First-principles data

We ran TASK on In on Al's site near the interface of amorphous Al2O3 on amorphous InGaZn4O7 (0.2 Å into the amorphous InGaZn4O7 from interface 1, at a site bonded to 5 O) (remark: one site in one model; shallow levels aren't counted) and found that its thermodynamically stable charge state for all Fermi levels in the gap of amorphous InGaZn4O7 is 0.00 e.
We ran DFT (r2SCAN) on near-interfacial V_O defect with one F atom added, a-HfO2 on a-InGaZn4O7 (1.8 Å into the amorphous HfO2 from interface 1) (remark: one site in one model; shallow levels aren't counted) and found that its thermodynamically stable charge state for all Fermi levels in the gap of amorphous InGaZn4O7 is 1 e.